Calculations on the vapor-phase protonolysis of Ir(acac)(cod) with HCOOH, yielding Ir(HCOO)(cod) + 4-hydroxypent-3-en-2-one (Hacac: acetylacetone (enol), acac: acetylacetonate, cod: 1,5-cyclooctadiene) with ωB97M-V//ωB97X-D3(BJ) yield an Eckart tunnelling factor κ at 100 °C for the highest TS of 1, an Eckart tunnelling factor κ at 200 °C for the highest TS of 1, an Eckart tunnelling factor κ at 300 °C for the highest TS of 1 and an Eckart tunnelling factor κ at 400 °C for the highest TS of 1.

With ωB97M-V//ωB97X-D3(BJ), we obtain for the gas-phase conversion of HfH$_{2}$(CH$_{3}$O)$_{2}$ to HfH$_{3}$(CH$_{3}$O) via protonolysis by H$_{2}$ with release of CH$_{3}$OH an Eckart tunnelling factor κ at 100 °C for the highest TS of 1, an Eckart tunnelling factor κ at 200 °C for the highest TS of 1, an Eckart tunnelling factor κ at 300 °C for the highest TS of 1 and an Eckart tunnelling factor κ at 400 °C for the highest TS of 1.

Calculations on the ligand-exchange pathway from TiBr$_{4}$ + Ga(CH$_{3}$)$_{3}$ to Ti(CH$_{3}$)Br$_{3}$ + Ga(CH$_{3}$)$_{2}$Br in the gas phase with ωB97M-V//ωB97X-D3(BJ) yield an Eckart tunnelling factor κ at 100 °C for the highest TS of 1, an Eckart tunnelling factor κ at 200 °C for the highest TS of 1, an Eckart tunnelling factor κ at 300 °C for the highest TS of 1 and an Eckart tunnelling factor κ at 400 °C for the highest TS of 1.

With ωB97M-V//ωB97X-D3(BJ), we obtain for the gas-phase oxidative addition of CH3CH2I to RuCl2(CO)2 to form Ru(C2H5)Cl2I(CO)2 an Eckart tunnelling factor κ at 100 °C for the highest TS of 1, an Eckart tunnelling factor κ at 200 °C for the highest TS of 1, an Eckart tunnelling factor κ at 300 °C for the highest TS of 1 and an Eckart tunnelling factor κ at 400 °C for the highest TS of 1.

With ωB97M-V//ωB97X-D3(BJ), we obtain for the gas-phase conversion of Ta(NH$_{2}$)$_{3}$Cl$_{2}$ to Ta(NH$_{2}$)$_{4}$Cl via protonolysis by NH$_{3}$ with release of HCl an Eckart tunnelling factor κ at 100 °C for the highest TS of 1, an Eckart tunnelling factor κ at 200 °C for the highest TS of 1, an Eckart tunnelling factor κ at 300 °C for the highest TS of 1 and an Eckart tunnelling factor κ at 400 °C for the highest TS of 1.

Calculations on the ligand-exchange pathway from SnH$_{3}$(CH$_{3}$) + SiH$_{4}$ to SnH$_{4}$ + SiH$_{3}$CH$_{3}$ in the gas phase with ωB97M-V//ωB97X-D3(BJ) yield an Eckart tunnelling factor κ at 100 °C for the highest TS of 1.2, an Eckart tunnelling factor κ at 200 °C for the highest TS of 1.1, an Eckart tunnelling factor κ at 300 °C for the highest TS of 1.1 and an Eckart tunnelling factor κ at 400 °C for the highest TS of 1.1.

With ωB97M-V//ωB97X-D3(BJ), we obtain for the ligand-exchange pathway from SiHCl(CH$_{3}$)$_{2}$ + Al(CH$_{3}$)$_{3}$ to SiH(CH$_{3}$)$_{3}$ + Al(CH$_{3}$)$_{2}$Cl in the gas phase an Eckart tunnelling factor κ at 100 °C for the highest TS of 1.1, an Eckart tunnelling factor κ at 200 °C for the highest TS of 1, an Eckart tunnelling factor κ at 300 °C for the highest TS of 1 and an Eckart tunnelling factor κ at 400 °C for the highest TS of 1.

With ωB97M-V//ωB97X-D3(BJ), we obtain for the gas-phase oxidative addition Rh(acac) + HF → RhH(acac)F (acac: acetylacetonate) an Eckart tunnelling factor κ for the highest singlet-path TS at 100 °C of 1.8, an Eckart tunnelling factor κ for the highest singlet-path TS at 200 °C of 1.5, an Eckart tunnelling factor κ for the highest singlet-path TS at 300 °C of 1.3 and an Eckart tunnelling factor κ for the highest singlet-path TS at 400 °C of 1.2.

With ωB97M-V//ωB97X-D3(BJ), we obtain for the gas-phase oxidative addition Rh(Me-amd)(CO) + CH4 → RhH(Me-amd)(CH3)(CO) (Me-amd: N,N'-dimethylacetamidinate) an Eckart tunnelling factor κ at 100 °C for the highest TS of 1, an Eckart tunnelling factor κ at 200 °C for the highest TS of 1, an Eckart tunnelling factor κ at 300 °C for the highest TS of 1 and an Eckart tunnelling factor κ at 400 °C for the highest TS of 1.

Calculations on the gas-phase ligand exchange Pt(CH$_{3}$)$_{2}$(cod) + Al(CH$_{3}$)$_{2}$Cl → Pt(CH$_{3}$)(cod)Cl + Al(CH$_{3}$)$_{3}$ (cod: 1,5-cyclooctadiene) with ωB97M-V//ωB97X-D3(BJ) yield an Eckart tunnelling factor κ at 100 °C for the highest TS of 1, an Eckart tunnelling factor κ at 200 °C for the highest TS of 1, an Eckart tunnelling factor κ at 300 °C for the highest TS of 1 and an Eckart tunnelling factor κ at 400 °C for the highest TS of 1.

With ωB97M-V//ωB97X-D3(BJ), we obtain for the gas-phase conversion of Ga(C$_{2}$H$_{5}$)$_{3}$ to Ga(C$_{2}$H$_{5}$)$_{2}$(PH$_{2}$) via protonolysis by PH$_{3}$ with release of C$_{2}$H$_{6}$ an Eckart tunnelling factor κ at 100 °C for the highest TS of 4, an Eckart tunnelling factor κ at 200 °C for the highest TS of 2.2, an Eckart tunnelling factor κ at 300 °C for the highest TS of 1.7 and an Eckart tunnelling factor κ at 400 °C for the highest TS of 1.4.

Calculations on the ligand-exchange pathway from BHCl$_{2}$ + SiH$_{4}$ to BH$_{2}$Cl + SiH$_{3}$Cl in the gas phase with ωB97M-V//ωB97X-D3(BJ) yield an Eckart tunnelling factor κ at 100 °C for the highest TS of 1.1, an Eckart tunnelling factor κ at 200 °C for the highest TS of 1, an Eckart tunnelling factor κ at 300 °C for the highest TS of 1 and an Eckart tunnelling factor κ at 400 °C for the highest TS of 1.

Calculations on the gas-phase oxidative addition NbCp(CO)3 + CH3OH → NbH(CH3O)Cp(CO)3 with ωB97M-V//ωB97X-D3(BJ) yield an Eckart tunnelling factor κ at 100 °C for the highest TS of 3.4, an Eckart tunnelling factor κ at 200 °C for the highest TS of 2.1, an Eckart tunnelling factor κ at 300 °C for the highest TS of 1.6 and an Eckart tunnelling factor κ at 400 °C for the highest TS of 1.4.

Calculations on the gas-phase reaction Mo(CO)5 + SiH(OSiH3)3 → MoH(Si(OSiH3)3)(CO)5 (second reactant: a molecular model of a hydride; surface modeled: silica) with ωB97M-V//ωB97X-D3(BJ) yield an Eckart tunnelling factor κ at 100 °C for the highest TS of 1, an Eckart tunnelling factor κ at 200 °C for the highest TS of 1, an Eckart tunnelling factor κ at 300 °C for the highest TS of 1 and an Eckart tunnelling factor κ at 400 °C for the highest TS of 1.